DFT results

face-centered cubic Rn, initial structure: fcc
functional: r²SCAN+rVV10
computed band gap: 5.35 eV

orthorhombic NbTaAsO<sub>7</sub>F (Amm2)
functional: PBEsol
density of states within about 0.4 eV of the Fermi level: 0.164 states/eV per atom

MoO3-II (P21/m), -0.5% biaxial strain in the (001) plane
functional: LDA
energy relative to the unstrained cell: 0.626 meV/atom
mean in-plane stress, positive in tension: -1.676 GPa

rhombohedral Cu<sub>2</sub>Co<sub>3</sub>Ti<sub>2</sub> (R3m)
functional: r2SCAN
computed band gap: 0.00 eV

cubic NbCdF<sub>6</sub> (Fm-3m)
functional: r2SCAN
shear modulus (Hill average): 21.68 GPa
Young's modulus (Hill average): 59.48 GPa
elastic constant C11: 178.5 GPa
elastic constant C12: 26.56 GPa
elastic constant C44: 5.94 GPa
Poisson's ratio (Hill average): 0.372

tetragonal Cu<sub>3</sub>AgPd<sub>2</sub> (I4/mmm), I4/mmm chemical order, 67% hetero-pairs
functional: HSE06
remark: doubtful: it includes the strain energy of another functional's geometry
energy relative to the P4/mmm order: -10.57 meV/atom

cubic ZnLi<sub>3</sub> (Fm-3m)
functional: HSE06
density of states within about 0.2 eV of the Fermi level: 0.384 states/eV per atom
mean Fermi velocity: 8.855 10⁵ m/s

CrCoCuIn (P4/nmm)
functional: PBEsol
computed band gap: 0.00 eV

triclinic Al<sub>5</sub>Ir<sub>4</sub> (P-1)
functional: LDA
density of states within about 0.2 eV of the Fermi level: 0.225 states/eV per atom

orthorhombic chromium monoboride, +4.5% [001]/[100] shear strain
functional: PBEsol+DMFT
computed band gap: 0.00 eV
experiment: unstrained CrB (orthorhombic, Bf type, Cmcm): band gap 0 eV (metallic, no gap)

cubic RhCoMnHf (F-43m), ε_[001] = -0.5%, uniaxial
functional: rMS-RPBEl
net magnetic moment: 1.29 μB/atom

triclinic Cu<sub>2</sub>AgCo<sub>9</sub> (P-1)
functional: HSE06
volume: 12.6 Å³/atom

In8AlGaAs10 (Cm), +2% uniaxial strain along [010]
functional: HSE06
computed band gap: 0.55 eV

triclinic ordered Cu<sub>2</sub>Zn<sub>0.5</sub>Cd<sub>0.5</sub>SiS<sub>2</sub>Se<sub>2</sub> (P1)
functional: PBEsol
hole mass (harmonic mean over directions): 0.349 m_e

triclinic Pb<sub>4</sub>Sb<sub>6</sub>S<sub>13</sub> (P1)
functional: r²SCAN+rVV10
longest distance from Sb to its first shell of neighbours: 3.393 Å

Ta4AlSn (I422), on the lattice of Ta4AlGe
functional: r²SCAN+SOC
density of states within about 0.2 eV of the Fermi level: 0.595 states/eV per atom